Simulation summary

At the HSE06+D3(BJ) level, interstitial hydrogen close to the interface of a-SiO₂ on 1L MoS₂ (0.4 Å into the monolayer MoS2 from interface 2, bonded to 1 O at charge +1, bonded to 1 S at charge -1) (remark: one site in one model; a metastable level; this method missed its lab check) shows a Franck–Condon level for the 0 → -1 charge change, measured up from the VBM of monolayer MoS₂ of 2.19 eV, an ionic relaxation energy in charge state -1 after a vertical transition from charge state 0 of 0.33 eV, a Franck–Condon level for the -1 → 0 charge change, measured up from the VBM of monolayer MoS₂ of 1.63 eV, an ionic relaxation energy in charge state 0 after a vertical transition from charge state -1 of 0.23 eV and a configuration-coordinate difference ΔQ between the 0 and -1 charge states of 2.7 amu^½ Å.

According to HSE06+D3(BJ), an S vacancy near the interface of amorphous HfO2 on monolayer MoS2 (1.5 Å into the monolayer MoS2 from interface 1, at a site bonded to 3 Mo) (remark: one site in one model; this method missed its lab check) has a Franck–Condon level for the +1 → 0 charge change, measured up from the VBM of monolayer MoS₂ of 0.40 eV, an ionic relaxation energy in charge state 0 after a vertical transition from charge state +1 of 0.21 eV and a configuration-coordinate difference ΔQ between the +1 and 0 charge states of 1.7 amu^½ Å.

At the HSE06+D3(BJ) level, an S vacancy near the interface of amorphous Al₂O₃ on one-layer MoS₂ (1.5 Å into the monolayer MoS2 from interface 1, at a site bonded to 3 Mo) (remark: one site in one model; this method missed its lab check) shows a Franck–Condon level for the +1 → 0 charge change, measured up from the VBM of monolayer MoS₂ of 0.28 eV, an ionic relaxation energy in charge state 0 after a vertical transition from charge state +1 of 0.17 eV and a configuration-coordinate difference ΔQ between the +1 and 0 charge states of 1.7 amu^½ Å.